Simulation summary

WNi2 (I4/mmm) by PBE => heat of formation -0.02 eV per atom
Fe2Na2C2O7 (No. 163) by PBE+U => a-axis length 5.009 Å, c lattice constant 16.18 Å
Ni2La (No. 227), on the lattice of HfNi2 by PBEsol => lowest zone-center optical phonon frequency (negative if imaginary) 144.9 cm^-1
ZnAg2SiSe4 (No. 82), +2% uniaxial strain along [100] by MACE-MPA-0 (machine-learned potential) => volume 25.0 A^3/atom